| Crystal | Symmetry | System | Theory | Remark | Result |
|---|---|---|---|---|---|
| NH-decorated S vacancy near the interface of amorphous Al₂O₃ on a MoS₂ monolayer | - | at a depth of 1.5 Å in single-layer MoS₂ from interface 1 | HSE06+D3(BJ) | one site in one model; the passivant doesn't stay bonded at the defect | net spin moment (charge state +1) 1 μB; largest Hirshfeld spin of one atom, on N (charge state +1) 0.33 μB |
| 2H-molybdenum diselenide | P6₃/mmc | Au interstitial defect (Auᵢ) | DD-RSH-CAM | a lower state may be missing; this method missed its lab check | highest stable charge 1 e; lowest stable charge -1 e |
| regular Hf-O bond near the interface of HfO2/nitrided SiO2 on Si(001) | - | 1.1 Å into the amorphous SiO2 from interface 2, the first interface of SiO2 with HfO2, total charge 0, reaction: Hf-O + HF → Hf-F + H-O | r2SCAN + harmonic transition-state theory | one path at one site in one model; may include a change elsewhere in the stack; no saddle lies above both ends; only H's modes are counted, with one too many at the saddle; no tunnelling; not checked against measurements | kinetic isotope effect on the forward rate, hydrogen over deuterium (at 125 °C) 0.8; kinetic isotope effect on the forward rate, hydrogen over deuterium (at 400 °C) 0.9 |
| gas-phase protolysis TiCpCl2F + HF → TiCpClF2 + HCl | - | - | ωB97M-V//ωB97X-D3(BJ) | - | Eckart tunneling factor at the highest transition state (100 °C) 1.1; Eckart tunneling factor at the highest transition state (200 °C) 1.1; Eckart tunneling factor at the highest transition state (300 °C) 1.1; Eckart tunneling factor at the highest transition state (400 °C) 1 |